[DFT-r2SCAN] Ca2Ni12Ge7 in P-6: average Bader volume per Ca atom = 12.3 Å3, average Bader volume per Ni atom = 12.6 Å3, average Bader volume per Ge atom = 15.4 Å3
[r2SCAN+rVV10] C23H38N2O in C2: average Bader volume per C atom = 7.8 Å3, average Bader volume per H atom = 6.8 Å3, average Bader volume per O atom = 18.8 Å3, average Bader volume per N atom = 11.2 Å3